| Compound | Space group | System | Functional | Result |
|---|---|---|---|---|
| NbMoSSe3 | P3m1 | Br substituting for Se (site 1 of 3), 1 in 12 | optB88-vdW | ΔE<sub>sub</sub> 0.2 eV |
| GeSi<sub>2</sub>N<sub>4</sub> | Imma | - | PBEsol | cell parameter a 5.584 Å; b-axis lattice constant 5.604 Å; length of lattice vector c 7.915 Å |